First-principles data

With HSE06, we obtain for LiSc₂I₆ (No. 2) a calculated smallest direct band-gap energy Eg,dir of 1.12 eV and a calculated band gap in the presence of spin-orbit coupling of 1.08 eV.
With HSE06, we obtain for CdIn₂Cl₂F₂ (No. 12) a calculated smallest direct band-gap energy Eg,dir of 3.33 eV and a calculated band gap in the presence of spin-orbit coupling of 3.01 eV.